Simulation summary

a-SiOₓ (x = 1.5, Si₄₄O₆₆ model), reaction Si-O + NH3 → Si-NH2 + H-O of one molecule with one Si-O bond, at one 1.63 Å bond picked for a low product, with the attacked Si bonded to 4 O, and the leaving O to 2 Si at an angle of 153° to the bond; r2SCAN+rVV10 (remark: the glass is a bond-switching model); ZPE(pre-reaction complex) − ZPE(free molecule) − ZPE(empty glass) 0.10 eV; zero-point correction to ETS, with the free gas and the empty glass as reference 0.06 eV; zero-point contribution to the energy of reaction (referenced to the isolated molecule and pristine glass) 0.09 eV
Si₃₀B₈O₇₂ model of borosilicate glass with four B for every 15 Si, reaction B-O + H2 → B-H + H-O of one molecule with one B-O bond, at one 1.36 Å bond picked as typical, with the attacked B bonded to 3 O, and the leaving O to 1 B and 1 Si at an angle of 125° to the bond; r2SCAN+rVV10 (remark: the glass is a bond-switching model); ZPE(pre-reaction complex) − ZPE(free molecule) − ZPE(empty glass) 0.03 eV
HfSiO₄ with an amorphous structure, reaction Si-O + H2S → Si-SH + H-O of one molecule with one Si-O bond, at one 1.63 Å bond picked for a low transition state, with the attacked Si bonded to 4 O, and the leaving O to 1 Si and 1 Hf at an angle of 121° to the bond; r2SCAN+rVV10 (remark: a learned potential made the glass; other bonds change too); ZPE(pre-reaction complex) − ZPE(free molecule) − ZPE(empty glass) 0.09 eV; zero-point contribution to the energy of reaction (referenced to the isolated molecule and pristine glass) 0.13 eV
GeSe₂ with an amorphous structure, reaction Ge-Se + H2S → Ge-SH + H-Se of one molecule with one Ge-Se bond, at one 2.38 Å bond picked for a low product, with the attacked Ge bonded to 4 Se, and the leaving Se to 2 Ge at an angle of 81° to the bond; r2SCAN+rVV10 (remark: a learned potential made the glass); ZPE(pre-reaction complex) − ZPE(free molecule) − ZPE(empty glass) 0.05 eV; zero-point correction to ETS, with the free gas and the empty glass as reference 0.02 eV; zero-point contribution to the energy of reaction (referenced to the isolated molecule and pristine glass) 0.03 eV
a-SiO₂ (normal density, bond-switching model), reaction Si-O + H2 → Si-H + H-O of one molecule with one Si-O bond, at one 1.62 Å bond picked for a low transition state, with the attacked Si bonded to 4 O, and the leaving O to 2 Si at an angle of 122° to the bond; r2SCAN+rVV10 (remark: the glass is a bond-switching model); ZPE(pre-reaction complex) − ZPE(free molecule) − ZPE(empty glass) 0.07 eV
borophosphosilicate glass with three B and two P to 14 Si (modelled as Si28B6P4O75), reaction P-O + HBr → P-Br + H-O of one molecule with one P-O bond, at one 1.58 Å bond picked as typical, with the attacked P bonded to 4 O, and the leaving O to 1 B and 1 P at an angle of 140° to the bond; r2SCAN+rVV10 (remark: the glass is a bond-switching model); ZPE(pre-reaction complex) − ZPE(free molecule) − ZPE(empty glass) 0.03 eV
TiSi₂O₆ with an amorphous structure, reaction Si-O + H2O → Si-OH + H-O of one molecule with one Si-O bond, at one 1.66 Å bond picked for a low transition state, with the attacked Si bonded to 4 O, and the leaving O to 1 Si and 1 Ti at an angle of 142° to the bond; r2SCAN+rVV10 (remark: a learned potential made the glass; other bonds change too; counted from a lower form of the glass); ZPE(pre-reaction complex) − ZPE(free molecule) − ZPE(empty glass) 0.12 eV; zero-point contribution to the energy of reaction (referenced to the isolated molecule and pristine glass) 0.10 eV
SnO₂ with an amorphous structure, reaction Sn-O + CH3OH → Sn-OCH3 + H-O of one molecule with one Sn-O bond, at one 2.09 Å bond picked for a low product, with the attacked Sn bonded to 6 O, and the leaving O to 3 Sn at angles of 106° and 124° to the bond; r2SCAN+rVV10 (remark: a learned potential made the glass; other bonds change too); ZPE(pre-reaction complex) − ZPE(free molecule) − ZPE(empty glass) 0.10 eV; zero-point contribution to the energy of reaction (referenced to the isolated molecule and pristine glass) 0.09 eV
amorphous SiBCN (hydrogen content 8 at.%, cell composition Si₂₈B₂₄N₅₄C₈H₁₀), reaction B-N + HBr → B-Br + H-N of one molecule with one B-N bond, at one 1.47 Å bond picked for a low product, with the attacked B bonded to 3 N, and the leaving N to 3 B at angles of 96° and 118° to the bond; r2SCAN+rVV10 (remark: the glass is a bond-switching model; this glass's gap and easiest reactions may be those of defects); ZPE(pre-reaction complex) − ZPE(free molecule) − ZPE(empty glass) 0.04 eV
amorphous Al2SiO5, reaction Al-O + H2 → Al-H + H-O of one molecule with one Al-O bond, at one 1.74 Å bond picked as typical, with the attacked Al bonded to 4 O, and the leaving O to 3 Al at angles of 100° and 129° to the bond; r2SCAN+rVV10 (remark: a learned potential made the glass); ZPE(pre-reaction complex) − ZPE(free molecule) − ZPE(empty glass) 0.21 eV
amorphous SiO2 with one OH group to six Si (modelled as Si36O75H6), reaction Si-OH + CH3OH → Si-OCH3 + H2O of one molecule with one Si-OH bond, at one 1.62 Å bond picked for a low product, with the attacked Si bonded to 4 O, and the leaving O to 1 H and 1 Si at an angle of 115° to the bond; r2SCAN+rVV10 (remark: the glass is a bond-switching model); ZPE(pre-reaction complex) − ZPE(free molecule) − ZPE(empty glass) 0.10 eV; zero-point correction to ETS, with the free gas and the empty glass as reference 0.00 eV; ZPE correction to the reaction energy (relative to the free gas and the empty glass, by-product removed to the gas phase) -0.05 eV
Zn₂SiO₄ with an amorphous structure, reaction Si-O + NH3 → Si-NH2 + H-O of one molecule with one Si-O bond, at one 1.63 Å bond picked as typical, with the attacked Si bonded to 4 O, and the leaving O to 1 Si and 2 Zn at angles of 124° and 129° to the bond; r2SCAN+rVV10 (remark: a learned potential made the glass; other bonds change too; counted from a lower form of the glass); ZPE(pre-reaction complex) − ZPE(free molecule) − ZPE(empty glass) 0.16 eV
amorphous SiOCN (hydrogen content 11 at.%, cell composition Si₄₀O₄₀N₁₈C₁₀H₁₄), reaction Si-C + H2S → Si-SH + H-C of one molecule with one Si-C bond, at one 1.88 Å bond picked as typical, with the attacked Si bonded to 2 O, 1 N and 1 C, and the leaving C to 2 H and 2 Si at angles of 106°, 106° and 129° to the bond; r2SCAN+rVV10 (remark: the glass is a bond-switching model); ZPE(pre-reaction complex) − ZPE(free molecule) − ZPE(empty glass) 0.11 eV; zero-point correction to ETS, with the free gas and the empty glass as reference -0.01 eV; zero-point contribution to the energy of reaction (referenced to the isolated molecule and pristine glass) 0.20 eV
hydrogenated amorphous silicon carbide (a-SiC:H, 42 at.% H, Si₄₀C₄₄H₆₀ cell), reaction Si-C + CH3OH → Si-OCH3 + H-C of one molecule with one Si-C bond, at one 1.88 Å bond picked for a low transition state, with the attacked Si bonded to 4 C, and the leaving C to 4 Si at angles of 85°, 119° and 137° to the bond; r2SCAN+rVV10 (remark: the glass is a bond-switching model); ZPE(pre-reaction complex) − ZPE(free molecule) − ZPE(empty glass) 0.07 eV
porous carbon-doped oxide (SiCOH) with a methyl-to-silicon ratio of 2:3 (Si₂₇C₁₈O₄₅H₅₄ supercell), reaction Si-O + CH3OH → Si-OCH3 + H-O of one molecule with one Si-O bond, at one 1.62 Å bond picked as typical, with the attacked Si bonded to 3 O and 1 C, and the leaving O to 2 Si at an angle of 139° to the bond; r2SCAN+rVV10 (remark: the glass is a bond-switching model); ZPE(pre-reaction complex) − ZPE(free molecule) − ZPE(empty glass) 0.04 eV; zero-point correction to ETS, with the free gas and the empty glass as reference -0.01 eV; zero-point contribution to the energy of reaction (referenced to the isolated molecule and pristine glass) 0.02 eV
InGaZnO₄ with an amorphous structure, reaction Ga-O + NH3 → Ga-NH2 + H-O of one molecule with one Ga-O bond, at one 2 Å bond picked for a low transition state, with the attacked Ga bonded to 5 O, and the leaving O to 2 Ga and 2 In at angles of 93°, 100° and 121° to the bond; r2SCAN+rVV10 (remark: a learned potential made the glass; other bonds change too); ZPE(pre-reaction complex) − ZPE(free molecule) − ZPE(empty glass) 0.14 eV